polar orthorhombic (Pca21) HfO2 with Ni on 9.38% of the cation sites and compensating vacancies on 4.69% of the O sites, stress-free, one quasi-random Hf29Ni3O61 cell, uniform polarization reversal with oxygen crossing the cation planes, through Pbcm by DFT (PBEsol) (remark: the same calculation in r2SCAN+rVV10 missed its lab check; real films switch at far lower fields) -> intrinsic coercive field from the maximum slope of the switching path, forward 23.4 MV/cm, backward-switching intrinsic E$_c$, from the steepest gradient of the energy–polarization path 9.6 MV/cm
the reaction SiH2N(CH3)2* → N(CH3)2* + SiH2* on Si-terminated TaSi2(10-12) by r2SCAN+rVV10//rev-vdW-DF2 (remark: the same calculation in rev-vdW-DF2 missed its lab check; the barrier may be too low, as DFT didn't follow the whole path) -> energy barrier for the surface reaction from the adsorbed initial state 0.58 eV
AlH3(N(CH3)3) adsorbed on Ru(0001) precovered with 13.8 Al per nm², slab area 1.02 × 10⁻¹⁴ cm² per cell by rev-vdW-DF2 (remark: this method missed its lab check on clean surfaces; an adsorbed state may be short-lived; it may split as it lands) -> adsorption energy difference from the bare surface (positive if weaker) 3.21 eV
gas-phase reaction Ta((CH3)3CN)(N(CH3)2)3 → Ta((CH3)3CN)(CH3NCH2)(N(CH3)2) + HN(CH3)2 by ωB97M(2)//PBE0-D3(BJ) (remark: the same calculation in ωB97M-V missed its lab check on main-group barriers; the saddle lies below the separated products) -> enthalpy barrier at 298 K for one step 159.4 kJ/mol